Calculated properties

molybdenum (Im-3m, #229), pair of substitutional Cu and Cl atoms on the Mo sublattice, 108 sites, pair separation 2.40 Å, site-to-site distance 2.73 Å, zero shared host neighbours by RPBE on rescaled r²SCAN geometries (remark: the same calculation in r2SCAN missed its lab check on indium's pairs in Cu and Ag) → binding energy (positive if they attract) 0.147 eV